DFT results

formula & symmetry & system & theory & remark & result \\
\hline
tetragonal ordered CdS0.5Se0.5 & P4/nmm, tetragonal & - & rVV10 & - & density of states within about 0.2 eV of the Fermi level 0.191 states/eV per atom \\
tetragonal NiCu2Zn intermetallic & P4/mmm, tetragonal & - & PBEsol & - & density of states within about 0.2 eV of the Fermi level 0.278 states/eV per atom; mean Fermi velocity 6.339 10⁵ m/s \\
tetragonal RuNiCuAl intermetallic & P4mm, tetragonal & +1% uniaxial strain along [001] & r2SCAN & - & density of states within about 0.2 eV of the Fermi level 0.933 states/eV per atom; mean Fermi velocity 2.734 10⁵ m/s \\
cubic Co3Fe intermetallic & Pm-3m, cubic & - & LDA & - & density of states within about 0.2 eV of the Fermi level 1.304 states/eV per atom; mean Fermi velocity 2.822 10⁵ m/s; spin polarisation near the Fermi level -46.61 %; largest spin moment on one atom 2.483 μB \\
tetragonal Ni6SbSe2 & I4mm, tetragonal & on the lattice of Ni6SbTe2 & optB88-vdW & - & density of states within about 0.2 eV of the Fermi level 0.930 states/eV per atom \\
hexagonal LuSi2 & - & +1.5% biaxial strain in the (0001) plane & PBE+D3 & - & density of states within about 0.2 eV of the Fermi level 0.516 states/eV per atom; mean Fermi velocity 7.176 10⁵ m/s; energy relative to the unstrained cell 3.749 meV/atom; mean in-plane stress, positive in tension 2.862 GPa \\
orthorhombic TiHf2CN2 & Imm2, orthorhombic & +1.5% biaxial strain in the (001) plane & r2SCAN & - & density of states within about 0.2 eV of the Fermi level 0.314 states/eV per atom; energy relative to the unstrained cell 8.799 meV/atom; mean in-plane stress, positive in tension 8.485 GPa \\
orthorhombic WRuIrPt intermetallic & Pmm2, orthorhombic & - & PBE & - & density of states within about 0.2 eV of the Fermi level 0.880 states/eV per atom; mean Fermi velocity 3.280 10⁵ m/s \\
orthorhombic CoAgInSb (cobalt silver indium antimonide) & Pmn21, orthorhombic & - & PBE & - & density of states within about 0.2 eV of the Fermi level 0.583 states/eV per atom; spin polarisation near the Fermi level -16.57 %; largest spin moment on one atom 0.611 μB \\
tetragonal KLaCrO4 (potassium lanthanum chromium oxide) & I4mm, tetragonal & on the lattice of KLaMoO4 & PBE & - & density of states within about 0.2 eV of the Fermi level 0.745 states/eV per atom; spin polarisation near the Fermi level 100 %; largest spin moment on one atom 1.951 μB \\
cubic WLiO3 & Pm-3m, cubic & - & PBEsol & doubtful & density of states within about 0.2 eV of the Fermi level 0.195 states/eV per atom \\
tetragonal Al2Na2SiGe & P4mm, tetragonal & - & LDA & - & density of states within about 0.2 eV of the Fermi level 0.165 states/eV per atom \\